Calculated properties

When InGaAlP2As (space group Cm) is calculated with HSE06 (remark: doubtful: it includes the strain energy of another functional's geometry), the formation energy referenced to the Cm phases of Ga2AlP2As and In2AlP2As is 8.510 meV per atom.